Calculated properties

the reaction ScCpCl* → ScCl* + (Cp)* on Al/Sc-terminated Al3Sc(111) / r²SCAN+rVV10//rev-vdW-DF2 (remark: this method puts whole depositions too far uphill) / surface reaction energy ΔE, each adsorbate in its own cell: 1.09 eV
diamond (C), interstitial zinc atom, defect charge -1, spin moment 1 μB, 1×10²⁰ defects per cm³, 300 K, BTE-RTA, phonon-electron scattering not included / HSE06 (partly with r²SCAN force constants) + T-matrix and Boltzmann transport (remark: the same calculation in r2SCAN missed its lab check on dopants that give free carriers; leaves out scattering by the defect's spin or reorientation; from a small supercell, whose images affect the defect strongly) / phonon frequency at 50% cumulative lattice thermal conductivity: 4.7 THz / mean free path below which phonons carry 50% of the heat: 1500 nm